Calculated properties

amorphous InGaZnO4 with 6.9 OH per nm², reaction O-H* + Sn(tBu)(NMe2)3 → O-Sn(tBu)(NMe2)2* + HNMe2 (first ligand exchange), 1.16 nm² cell by HSE06-D3(BJ)//r2SCAN+rVV10 (remark: not checked against measurements; one patch of a glass that a learned potential made) => adsorption energy E_ads of the reactant (negative = exothermic) -1.77 eV, reaction energy with reactants and products at infinite separation -1.62 eV, ΔE_rxn (separated reactants → separated products, best site found) -2.14 eV, relative energy of the adsorbed product state before desorption (separated reactants = 0) -2.23 eV, energy cost of releasing the product molecule from the surface into the gas phase 0.61 eV
hydroxylated (-111) face of monoclinic-phase HfO2 with singly coordinated OH at 2.3 nm⁻² and bridging OH at 2.3 nm⁻², band of the bend of OH bonded to two Hf (mixed with the Hf-O stretch of OH bonded to Hf; the 5th highest in wavenumber of 7 such; one mode per cell) at the reacting site before the step O-H* + O-Hf(OH)3* → (O)2Hf(OH)2* + H2O (earlier: HfCl4 binds at O-H and loses Cl as HCl, then H2O replaces the grafted group's Cl with OH, releasing HCl (three times)), in-plane cell area of 1.3 nm² by r2SCAN+rVV10 => fraction of the band's vibrational character from the assigned motion 77 %
HfN(001)/Pca2_1-Hf0.5Zr0.5O2(001)/HfN(001) capacitor under short-circuit boundary conditions, 8 cation layers, ordered alloy, rock-salt HfN strained to match the film, abrupt interfaces, single domain, polarization referenced to cubic fluorite by LDA on r2SCAN+rVV10 geometries (remark: the same calculation in HSE06 missed its lab check; the film became distorted at an interface) => n-type Schottky barrier with polarisation pointing away from the interface 1.78 eV, EC − EF at the interface that the polarisation points towards 0.84 eV, p-type SBH (polarization away from the interface) 2.20 eV, depth of the valence-band maximum below the electrode Fermi level (P toward the interface) 3.14 eV
gaseous GeCl2I2, name: dichlorodiiodogermane by G0W0@ωB97X-D3(BJ)//ωB97X-D3(BJ) => vertical ionization energy from occupied level 7 (counted from the HOMO, degenerate levels as one) 13.7 eV, vertical ionization energy from occupied level 8 (counted from the HOMO, degenerate levels as one) 14.3 eV, vertical ionization energy from occupied level 9 (counted from the HOMO, degenerate levels as one) 17.7 eV
diamond cubic Si (Fd-3m), nearest-neighbor Sn(Si)–S(Si) pair, charge +1, spin 1/2, about C3v symmetry, nucleus: Si with 4 Si at 2.35 to 2.36 Å, 3.86 Å from the atom with the most spin, mean of 3 alike by PBEsol on HSE06 geometries (remark: probably depends on the cell's size) => N↑ − N↓ in the atom's Voronoi cell 0.007 electrons
aqueous conversion of [Y(C6H4O2)(OH)(H2O)5] (dodecahedral, singlet, ligand bound by 2 phenolic O) to [Y(C6H4O2)(OH)(H2O)4] (pentagonal bipyramidal, singlet, ligand bound by 2 phenolic O), balanced by liquid water; ligand, in any protonation state: catecholate by r2SCAN-D4/SMD//B3LYP-D4 with no outer waters (remark: not checked against measurements) => standard-state Gibbs free energy change (25 °C) -11.1 kJ mol⁻¹
amorphous mixed oxide of indium, gallium and zinc in the atomic proportions 5:1:6, O atom (bonded to 2 In and 2 Zn; to 1 In and 3 Zn without the defect; 2.60 Å from the defect) at interstitial H (charge -1; as H on metal; nearest metals Zn at 1.7 Å, Zn at 1.9 Å, In at 2.3 Å, Zn at 2.5 Å and Zn at 3.1 Å) by LAK on r2SCAN geometries (remark: such values missed their lab check; a learned potential made the glass; usually not the lowest form at this charge; includes a lasting rearrangement of the glass; the sign means little, as η is near 1) => NQCC C_Q for ¹⁷O -2.01 MHz
HfZrO4 (Pc), Mg on Hf's site next to W on Hf's site, polar orthorhombic phase, Hf and Zr in alternate (001) planes, charge 0, atom: O with 1 W at 1.79 Å, 1 Zr at 2.33 Å and 1 Mg at 2.44 Å, 1.8 Å from the defect by HSE06 ΔSCF on r2SCAN geometries (remark: such values missed their lab check) => ΔEB(O 1s) relative to the same site in the perfect lattice 1.01 eV, O 1s binding energy minus its site-averaged value in the defect-free lattice 0.77 eV
excess Ba atom dissolved in porous OSG (SiCOH) at two methyl groups per three Si, charge state +1, EF at midgap, averaged over the lowest-energy site of each cell by HSE06 on r2SCAN geometries (remark: not checked against measurements; the glass is a bond-switching model) => solution energy referenced to the isolated Ba atom -2.58 eV
hexagonal La2O3 (P-3m1), Ge on La's site, net spin 0 μB at charge -1 and 1 μB at charge -2 by HSE (remark: one charge is never the lowest (negative U); the host also self-traps holes; such energies were too low in their lab check) => classical (Franck-Condon) emission energy for radiative hole capture at charge -2 2.81 eV
Cu_5 on θ-TaN(0001) terminated by 1 ML NH at the next N sites, no reaction with the surface by RPBE (remark: the same calculation in r2SCAN+rVV10 missed its lab check; another search's cluster is lower in this method; rests on an intact structure that is metastable against reacting with the surface; an idealized termination; the flat form isn't level) => heaped or upright form energy, taken relative to the flat-lying form -1.57 eV
α-Al2O3 (R-3c), As(Al), total magnetic moment 0 μB for q = +2 and 1 μB for q = +1 by r²SCAN (remark: one charge is never the lowest (negative U); such values missed their lab check) => PL FWHM (0 K, electron capture, initial charge +2) 0.95 eV, photoluminescence linewidth at 0 K for recombination of a valence-band hole with the defect in charge state +1 0.80 eV
a-Ga2O3, Ga atom (neighbours O at 1.90, 1.91, 1.97 and 2.05 Å; H at 1.57 Å; nearest metal Ga at 3.04 Å; 1.57 Å from the defect) at interstitial H (charge -1; as H on metal; nearest metals Ga at 1.6 Å, Ga at 2.5 Å, Ga at 3.0 Å, Ga at 3.2 Å and Ga at 3.3 Å) by r2SCAN ΔSCF (remark: not checked against measurements; a learned potential made the glass; usually not the lowest form at this charge; includes a lasting rearrangement of the glass; without the cell's charged background, about 0.2 eV higher per unit of positive charge) => Ga 2p core-level shift (CLS) from the mean Ga binding energy in the pristine film -0.66 eV
Mo(110) with 0.5 ML O in threefold hollows, (2×1), band of the twist of NH2 bonded to Mo and N (mixed with the rock of NH2 bonded to Mo and N; one mode per cell) at the reacting site after the step N2H4 → NHNH2* + H* (N2H4 dissociates at a bond to H), in-plane cell area of 1.1 nm² by GGA-PBEsol (remark: such values missed their lab check in r2SCAN+rVV10; the product may have lower forms) => ω_harm 1197 cm-1
a-Si:H with C_H = 10 at.% (simulation cell: H12Si108), reaction Si-H + HBr → Si-Br + H2 of one molecule with one Si-H bond, reacting bond 1.49 Å long, chosen for a low transition-state energy, attacked atom Si bonded to H (1.49 Å) and three Si (2.37, 2.42, 2.48 Å), leaving atom H bonded to 1 Si by r2SCAN on r2SCAN+rVV10 geometries (remark: barely checked against measurements; a learned potential made the glass; other bonds change too; some cells of the glass have a lower form; probably about 0.2 eV too low, to judge by coupled cluster on molecules; the highest of 3 saddles; a higher saddle may lie on the way; the gap nearly closes, so one determinant may be unreliable) => barrier height ΔE‡ relative to the infinitely separated molecule and glass 0.68 eV
initially unpassivated rhodium (111) surface with iodine adsorbed to an areal density of 12.1 atoms/nm², surface area of 0.75 nm² per cell by r2SCAN+rVV10 (remark: a rebuilt layer, which a real surface needn't reach; r2SCAN+rVV10's magnetism here may be an artefact) => number of cleaved back bonds in the supercell 9
layered hexagonal (held flat) AlN with Mg on 16.7% of the cation sites and Ti on 16.7% of the cation sites, clamped to the wurtzite phase's (0001) plane at +2% biaxial strain, one quasi-random Al32Mg8Ti8N48 cell by r2SCAN+rVV10 => volume per cation site 19.74 Å3, ratio of the c to the a lattice parameter 1.329, (σxx + σyy)/2 with z along the plane normal, tensile positive -16.9 GPa
interstitial Cu at the Σ3 (111)[1-10] symmetric tilt grain boundary in rock-salt TiN, Γ = 1/0.70 atoms/nm² by RPBE (remark: not checked against measurements) => segregation energy at the most stable site, relative to an interstitial site in bulk TiN (negative = favourable) -0.12 eV
water attack on Si(OH)F2-OH with Si–O bond rupture under aqueous conditions, pure water, 3 explicit water molecules added, via the associative pathway by LC-ωPBE-D3(BJ)/SMD//B3LYP-D4 (remark: this method missed its lab check) => largest free energy barrier at 25 °C measured from the reactants or any preceding minimum 30.7 kJ mol⁻¹, base-10 logarithm of the per-bond Eyring rate (s⁻¹) in neat water at 25 °C 7.4
Ge(100)-(2×1), with one F on each dimer atom, etch step (*Ge)2(*GeF)GeF + Cl(g) → (*Ge)2GeClF + *GeF• (Cl• breaking the Ge-Ge dimer bond), 1.28 nm² cell by HSE06-D3(BJ)//r2SCAN+rVV10 (remark: not checked against measurements; without the halogen atom's spin-orbit coupling) => reaction energy with the separated reactants as the zero of energy -2.40 eV
non-crystalline In-Ga oxide of metal composition In:Ga = 1:1, O atom (bonded to 1 In and 2 Ga; 2.91 Å from the defect) at an O vacancy with one H 2.1 Å away (charge -1; as H on metal; the missing O was bonded to 3 Ga; the metals nearest to the vacant site are Ga at 1.7 Å, In at 1.7 Å, Ga at 2.7 Å, Ga at 3.3 Å and Ga at 3.4 Å) by r²SCAN (remark: such values missed their lab check; a learned potential made the glass; metals trap two of the electrons, and in HSE06 such forms are almost never as stable as charge +1; includes a lasting rearrangement of the glass) => NQCC C_Q for ¹⁷O 5.49 MHz, EFG asymmetry parameter η 0.28
rhombohedral AlLaO3, Ta(La) by r²SCAN (remark: the spin is unsure) => Ta local moment for q = -1 (PAW sphere) 0.73 μB
B3-type AlN with cation-site occupancies of 25% Ca and 25% Sn, cell and ions relaxed to zero stress, single Al24Ca12Sn12N48 SQS cell by HSE06 on r2SCAN+rVV10 geometries (remark: not checked against measurements) => total energy relative to the wurtzite structure 77.5 meV per formula unit
amorphous SiO2 with 4.1 Si-CH3 per nm², one impact of a neutral 50 eV Ar atom, incident along the normal, on a line that passes 0.98 Å from H 1.2 Å above the top and 1.54 Å from H 1.4 Å above the top, slab temperature 0 K, depth below the host's uppermost atom (above it counts as negative) by r2SCAN molecular dynamics (remark: the total energy wasn't well conserved; one trajectory, not a mean; a learned potential made the glass) => instantaneous projectile kinetic energy (t = 0.8 fs) 50.00 eV, instantaneous projectile kinetic energy (t = 5 fs) 49.77 eV, instantaneous projectile kinetic energy (t = 9.2 fs) 48.24 eV, instantaneous projectile kinetic energy (t = 13.6 fs) 43.55 eV, instantaneous projectile kinetic energy (t = 18 fs) 37.50 eV, instantaneous projectile kinetic energy (t = 22.8 fs) 32.25 eV
amorphous mixed oxide of indium, gallium and zinc in the atomic proportions 1:1:2, O atom (of a hydroxyl; neighbours In at 2.18 Å (which has 6 O), In at 2.19 Å (6 O); H at 0.970 Å; 0.97 Å from the defect) at interstitial H (charge +1; as a hydroxyl; nearest metals In at 2.7 Å, In at 2.8 Å, Zn at 2.9 Å, Zn at 2.9 Å and Ga at 3.1 Å) by r²SCAN (remark: not checked against measurements; a learned potential made the glass; without the cell's charged background, about 0.2 eV higher per unit of positive charge; with the core hole its sign may differ) => O 1s binding energy shift in the initial-state approximation, relative to the O mean in the pristine film 0.31 eV, O 1s binding energy shift in the initial-state approximation, relative to the same atom without the defect 0.68 eV
adsorbed MoF6 on an unsupported WS2 monolayer, molecular adsorbate, areal density 0.72 nm⁻² by r2SCAN+rVV10 (remark: the gap nearly closes, so it's sensitive to the cell and method) => closest nonbonded contact between adsorbate F and surface S 3.23 Å, largest Δr(Mo–F) upon adsorption 0.009 Å
3C-SiC (F-43m), Ga on C's site, charge +1, 2 unpaired electrons, no free-carrier scattering, 1e20 defects/cm³ by r2SCAN + T-matrix and Boltzmann transport (remark: this method missed its lab check on dopants that give free carriers; leaves out scattering by the defect's spin or reorientation; rough, as its electronic state depends on the k-points) => mean inverse phonon lifetime at 2 THz from the defect mass difference alone 0.32 ns⁻¹, mean inverse phonon lifetime at 3 THz from the defect mass difference alone 2.1 ns⁻¹, mean inverse phonon lifetime at 4 THz from the defect mass difference alone 9.7 ns⁻¹, mean inverse phonon lifetime at 6 THz from the defect mass difference alone 160 ns⁻¹, mean inverse phonon lifetime at 8 THz from the defect mass difference alone 120 ns⁻¹, mean inverse phonon lifetime at 12 THz from the defect mass difference alone 57 ns⁻¹
reaction Ru(cymene)(chd)* → Ru(cyclo[C(CH(CH3)2)CHCHC(CH2)CHCH])(chd)* + H* on Ru(0001) precovered with 7.5 O per nm², 1.59 nm² cell, chd: 1,3-cyclohexadiene, cymene: p-cymene by harmonic transition-state theory on r2SCAN+rVV10//rev-vdW-DF2 (remark: the same calculation in rev-vdW-DF2 missed its lab check on clean surfaces' barriers; any barrier to entering the layer is left out; may be too fast, as any rise to the separated fragments isn't counted) => log10 of the reactive sticking coefficient at 300 °C, neglecting site blocking by the layer 0.0
single W adatom on the Al(111) surface whose outermost layer is one-quarter Mg by r2SCAN+rVV10 (remark: the adatom is metastable, as it's lower once it enters or rearranges the surface; functionals disagree on its spin; the added element's arrangement is assumed) => distance to the closest Al atom at the energetically most favorable site 2.47 Å, vertical distance above the outermost atom of the clean surface, at the minimum-energy site 1.34 Å, adatom local spin magnetic moment, magnitude, by Hirshfeld analysis at the energetically most favourable site 1.38 μB
C2H4NO2⁻ binding to [Al(H2O)6]³⁺ in water to give [Al(C2H4NO2)(H2O)4]²⁺ with release of 2 H2O, ligand, in any protonation state: glycinate by DLPNO-CCSD(T)/CBS//B3LYP-D4 plus ωB97M-V/SMD solvation with no outer waters (remark: the same calculation in ωB97M-V/SMD missed its lab check; the method's mean absolute error on like measurements is 9.5 log units) => log stability constant (log₁₀ K) at 25 °C 20.5
MoC (P-6m2), Pd on C's site by RPBE on r2SCAN geometries (remark: not checked against measurements) => Pd impurity formation energy, referenced to bulk Pd and diamond 6.72 eV
bilayer of PtSSe (S-Pt-Se from the bottom) in AbC BcA stacking, stacking sequence read from the bottom up, capital letters denote anions by r2SCAN+rVV10 => interlayer gap Δz between the interfacial atomic planes 3.101 Å, wavenumber of the rigid-layer shear mode 13.4 cm-1, layer-breathing mode (LBM) frequency for rigid layers 27.6 cm-1